DFT results

zinc-blende aluminum arsenide [F-43m], Re-for-Al substitution (Re_Al) by r²SCAN with HSE06 band edges (remark: spin-orbit coupling matters here, and is left out; less sure for a partly filled d or f shell) -> (+/2+) thermodynamic transition level above the valence band edge 0.36 eV, (+/2+) thermodynamic transition level below the conduction band edge 1.73 eV, (0/+) thermodynamic transition level above the valence band edge 0.84 eV, donor ionization energy (0/+) 1.25 eV
zinc blende ZnO with Li on 16.7% of the cation sites and Al on 16.7% of the cation sites, stress-free, one quasi-random Zn32Li8Al8O48 cell by HSE06 on r²SCAN+rVV10 geometries (remark: not checked against measurements) -> ΔEv relative to wurtzite (anion alignment) -0.43 eV, conduction band minimum relative to that of the wurtzite phase, anion-aligned -0.05 eV
Si(100)-(2×1):NH2,H (1 NH2 + 1 H per dimer, all NH2 on one side of the row), reaction N-H* + Ti(NMe2)4 → N-Ti(NMe2)3* + HNMe2 (first ligand exchange), slab area 1.18 nm² per cell by HSE06-D3(BJ)//r²SCAN+rVV10 with a ωB97M-V cluster correction (remark: r2SCAN+rVV10 missed its lab check on barriers) -> E(TS) − E(adsorbed reactants) 0.68 eV, ΔE‡ relative to separated reactants -0.05 eV, activation barrier for the reverse reaction, starting from the adsorbed products 0.66 eV, overall Ea (max. rise from any state to a later state, incl. desorption) 0.68 eV
Ta2C [P-3m1], interstitial O, most stable site, O next to 4 Ta by r²SCAN (remark: rough, from a coarse k-mesh) -> defect relaxation volume 7.5 Å^3
Q³ α-cristobalite SiO2(101) surface (4.9 SiOH nm⁻²), gain peak (mostly the O-H stretch of weakly hydrogen-bonded OH bonded to Si; the higher in wavenumber of 2 such) in the infrared difference spectrum (after less before, reacting groups only, field normal to the surface, 20 cm-1 line width) of the step La-O-H* + HfCl4 → La-O-HfCl3* + HCl (earlier: LaCp3 binds at O-H and loses Cp as CpH, then H2O replaces the grafted group's Cp with OH, releasing CpH (twice)), supercell cross-section 1.6 nm² by r²SCAN+rVV10 (remark: such values missed their lab check in r2SCAN+rVV10; other bonds also changed, which the equation doesn't show; the product may have lower forms) -> vibrational frequency in the harmonic approximation 3727 cm^-1
Si at the coincidence boundary between Rh (111) and Ti (0001), A = 1.00 nm² per solute, coincidence lattice of 16:13 surface meshes, azimuthal rotation 13.9°, Ti strained by 1.6% and 1.6% by RPBE (remark: the same calculation in r2SCAN missed its lab check; an idealized interface, with no sites tried inside the Ti; a lower structure may exist; the conductor would break within itself first) -> Rice-Wang change in work of separation per solute atom, solute on the Ti fracture surface (negative if embrittling) 0.95 eV
amorphous In-Zn mixed oxide with a molar In-to-Zn ratio of 2:1, O atom (neighbours Zn at 2.00 Å (which has 4 O), In at 2.19 Å (6 O), In at 2.27 Å (6 O), In at 2.28 Å (6 O)), no defects, quench #6, broadening = 1 eV, energy calibrated to expt. ZnO peak by r²SCAN with a full core hole (remark: such values missed their lab check; a learned potential made the glass) -> O K-edge XANES onset energy at σ = 0.25 Mb 531.58 eV, O K-edge absorption centroid position in the 528–548 eV window 538.14 eV, oxygen K-edge absorption peak energy (1st of 2 peaks) 533.6 eV, O K-edge absorption peak energy (2nd of 2 peaks) 537.2 eV
dicopper oxide (Cu2O) [Pn-3m], N interstitial migration, path: the lowest for long-range travel, charge +1 by DD-r²SCAN (remark: a rival form or path lies close; not checked against measurements) -> ΔVm (> 0 if the migration barrier rises under compression) -4.8 Å^3
ordered Hf0.5Zr0.5O2 [Pc], complex formed by an Al-for-Zr substitution and a N-for-O substitution (Al_Zr–N_O), polar o-phase, alternating Hf/Zr (001) layers, q = +1, 3-coordinate O site, defect point group C1 by r²SCAN -> N–O bond length at the defect 1.425 angstrom, average Al–O bond length over 2 bonds to the defect Al 1.833 angstrom, net integrated spin magnetization 1 Bohr magnetons
gas-phase reaction Ca(OMe)2 → Ca(OMe) + OMe by a collision-limit estimate on PBE0-D3(BJ) (remark: not checked against measurements) -> log₁₀ of the upper-bound high-pressure-limit rate coefficient in s⁻¹ at 200 °C -24.1, log₁₀ of the upper-bound high-pressure-limit rate coefficient in s⁻¹ at 300 °C -16.9, log₁₀ of the upper-bound high-pressure-limit rate coefficient in s⁻¹ at 400 °C -11.8
CH2CN adsorbed on Hf/N-terminated HfN(100) by r²SCAN+rVV10//rev-vdW-DF2 (remark: the same calculation in rev-vdW-DF2 missed its lab check) -> ΔEf (vs. CH4(g), NH3(g), H2(g)) 1.77 eV
SiHCl3* → SiHCl2* + Cl* on Co/Si-terminated CoSi(100) with 1.9 (EtCp) per nm² already adsorbed, cell cross-section 1.56 nm^2 by harmonic transition-state theory on RPBE//rev-vdW-DF2 (remark: any barrier to entering the layer is left out; DFT didn't follow the whole path) -> log10 of the unblocked reaction probability per gas-surface encounter at 300 °C (no blocking by the layer) -11.1
Ta4N5 [I4/m], Sn-for-Ta substitution (Sn_Ta) by r²SCAN (remark: not checked against measurements) -> defect formation energy of dissolved Sn, chemical potentials fixed by bulk Sn and bulk Ta 5.08 eV
amorphous multicomponent oxide with In, Ga and Zn cations in a mole ratio of 1:3:2, O atom (bonded to 2 In and 2 Ga; 3.28 Å from the defect) at an O vacancy (charge 0; the missing O was bonded to 1 In and 2 Zn; nearest metals Zn at 1.8 Å, In at 1.8 Å, Zn at 1.8 Å, In at 3.4 Å and In at 3.4 Å) by HSE06 on r²SCAN geometries (remark: such values missed their lab check; a learned potential made the glass) -> C_Q (e²qQ/h) of ¹⁷O -3.29 MHz
monoclinic ZrO2 [P21/c], Hf on Zr's site next to Ti on Zr's site, charge -2, spin 1, about C1 symmetry, nucleus: Ti with 7 O at 2.15 to 2.34 Å, part of the defect and with the most spin by r²SCAN on HSE06 geometries (remark: transition-metal guests' couplings missed their lab check; the orbital term is left out, and may be large; in a test radical the isotropic part was over 25% off the all-electron value) -> axial component of the ⁴⁷Ti hyperfine tensor, (A∥ − a_iso)/2 -2.65 MHz
Ge dangling bond with two Ge and one O back bonds near the Ge(001)/GeO2 interface, 0.9 Å into the Ge from interface 1, total charge 0, reaction: Ge-H + NH3 → Ge-NH2 + H2 by HISS (remark: one path at one site in one model; the bonds that change differ from those named; an end point may not be fully relaxed; may include a change elsewhere in the stack; more than one step, with one saddle converged; the path dips below its start; not checked against measurements) -> energy barrier from the initial state to the transition state 1.68 eV